Calculated properties

1. NaBi3S4 (C2/m): r2SCAN+rVV10 plasma energy along the a direction 2.71 eV, plasma frequency for light polarized along b 5.66 eV, c-axis plasma energy ħω_p 3.16 eV, ħω_p (largest principal component) 5.66 eV
2. GaSn7 (210) surface (P-43m): r2SCAN surface energy γ 0.7 J/m^2
3. Pb8MnTi7O24 (P4mm): HSE06 theoretical fundamental gap including spin–orbit effects 2.20 eV
4. InCr2Te4 (210) surface (Fd-3m): r2SCAN surface energy γ 0.5 J/m^2
5. SiB2C4SOClF27 (111) surface (P1): r2SCAN+D4 surface energy γ 0.1 J/m^2
6. SmPd5Ag4 (Cmmm): r2SCAN average volume per atom 17 A^3/atom
7. RaMnO3 (P63/mmc), temperature: 300: Boltzmann equation in r2SCAN (remark: without scattering by spins) average lattice thermal conductivity at 300 K from the Boltzmann transport equation with r2SCAN 17.74 W m-1 K-1, smallest principal value of the lattice thermal conductivity tensor at 300 K calculated with the r²SCAN functional 3.15 W m-1 K-1, κL,max/κL,min (r2SCAN, 300 K) 14.9
8. WBSe3 (P3m1), (11-20) surface: r2SCAN+rVV10 surface energy γ 1.6 J/m^2
9. SrSc2O4 (Cmcm), (130) surface: r2SCAN ionization potential (IP) 4.7 eV
10. Zr8Re (R-3), (12-32) surface: r2SCAN work function Φ 3.4 eV
11. HgGa2Te2 (P-3m1): HSE06 theoretical energy band gap 0.3 eV
12. ReO3-type WO3: r2SCAN+U shear modulus 138 GPa, E-modulus 352 GPa
13. BeRuNOF5 (P-1): optB86b-vdW formation enthalpy -2.0 eV per atom
14. NiPd3Cu3H3 (I4mm): r2SCAN+rVV10 total magnetic moment per atom 0.0 μB per atom
15. MgCoAl4 (Cmcm): r2SCAN density ρ 3.30 g/cc, atomization energy per atom 3.62 eV per atom, density of states at the Fermi level 0.392 per eV per atom
16. Y3Ga3Cr2O12 (Ia-3d): r2SCAN energy release (−ΔE) for reaction with water ice 0.03 eV per molecule, first-step gravimetric water uptake from ice, relative to the starting solid 28.0 %
17. Y3Ir5Cu (P-3m1): r2SCAN, with independent particles Im(ñ) of the film at 193 nm 1.99, optical constant n of the film at a wavelength of 193 nm 1.65, thickness giving an optical density (OD) of 3 at a wavelength of 193 nm 54 nm
18. BeB2S4 (I-4): r2SCAN average volume per atom 14 A^3/atom
19. YHfONS (P3m1), (11-20) surface: r2SCAN surface energy γ 1.4 J/m^2
20. Mg8Ru5Os3B32 (Pmm2): r2SCAN, with independent particles Im(ñ) of the film at 248 nm 2.03, optical constant n of the film at a wavelength of 248 nm 2.71
21. V2O5 (Cc): r2SCAN+U static relative permittivity 24; vs expt.: V2O5 (Pmmn): static permittivity 14
22. Al2SiO5 (I41/amd): DD-r2SCANH smallest vertical gap relative to the band gap Eg, both from DD-r2SCANH 0.07 eV
23. ScTeSe4 (C2/m): the Boltzmann equation for a metal (on r2SCAN's electron-phonon coupling, with PBEsol's spin-orbit correction) r2SCAN electron mean free path at 300 K, including any spin-orbit correction 3.2 nm, phonon-limited electrical resistivity at 300 K (r2SCAN, including any spin-orbit correction) 115.93 μΩ-cm, r2SCAN square-wire resistivity ρ (w = 8 nm, T = 300 K, any SOC correction included) 97.3 μΩ-cm, Drude relaxation time at 300 K (r2SCAN, with any spin-orbit correction) 7.9 fs, resistivity anisotropy ρ_max/ρ_min 3.14, phonon-limited electrical resistivity at 300 K in the lowest-resistivity direction 74.28 μΩ-cm
24. chalcopyrite CdSnAs2 (I-42d), temperature: 300, mass of: As, mass: 16.0: Boltzmann equation in r2SCAN, with As's mass set to 16 average frequency-normalised phonon broadening at 300 K from Boltzmann transport in r2SCAN with a modified mass for one element 0.64 %, wave-like tunneling fraction of the lattice thermal conductivity at 300 K from the Boltzmann transport equation in r2SCAN with the mass of one element altered 0.86 %, r2SCAN BTE 4ph share of heat-carrying phonon scattering at T = 300 K with mass substitution on one element 20.6 %, Λ50 at 300 K (phonon BTE, r2SCAN, mass of one element changed) 287.0 nm